Pb2ZrTiO6 in P4mm by SCAN -> hole conductivity effective mass (directional harmonic mean) 0.542 m0
ZnHgTe2 in P3m1 by vdW-DF-cx -> enthalpy of formation -0.2 eV per atom
PtPdCo2 in C2/m by EAM (force field) -> B$_0$ 224 GPa
HfGeSi$_2$O$_8$ in Pm by LDA -> calculated E$_{gap}$ 2.0 eV
MnMoH in P3m1 by PBE -> DOS within ~0.2 eV of E$_F$ 0.736 states/eV per atom, mean magnitude of the group velocity on the Fermi surface 2.867 10⁵ m/s
GaBP$_2$ in P$\bar{4}$m2 by PBEsol -> calculated minimum direct band gap 0.625 eV
YScTa$_2$O$_8$ in Cm by PBEsol -> ⟨d⟩ from the Y site to its 7 NNs 2.349 Å
PtNiSi$_2$ in Pmn2$_1$, +1.6% (100) biaxial strain, out-of-plane dimension fixed by PBE -> DOS within ~0.2 eV of E$_F$ 0.323 states/eV per atom, energy relative to the unstrained structure 7.753 meV per atom, average in-plane stress (tensile positive) 5.421 GPa